First-principles data

Within rev-vdW-DF2, Hf<sub>2</sub>In<sub>2</sub>N (space group R-3m) is found to have a cell volume per atom of 18.7 A^3/atom. Na<sub>2</sub>AgF<sub>3</sub> (space group Immm) was studied in PET-MAD-S 1.6 (machine-learned potential), where its cell volume per atom equals 13.2 A^3/atom. SrCaAg2Cu2Si4 (space group C222) was studied in hybrid DFT (HSE06), where its cell volume per atom equals 18.4 A^3/atom. Within DFT-PBEsol, RbAlBrCl<sub>5</sub> (space group P1) is found to have a cell volume per atom of 33.8 A^3/atom.